Simulation summary

At the HSE06 level, RaSnH6 (R-3, no. 148) shows a calculated band gap Eg of 2.4 eV.

According to HSE06, BaCF (C2/m) (remark: doubtful: it includes the strain energy of another functional's geometry) has an E_f of -2.0 eV atom⁻¹.

According to r2SCAN, IrCoRhAl4 (Amm2, no. 38) has a volume of 14 Å³ per atom.

According to PBEsol, Sr2Mg2ZnGa3Si4 (Cm, no. 8) has an E_f of -0.3 eV atom⁻¹.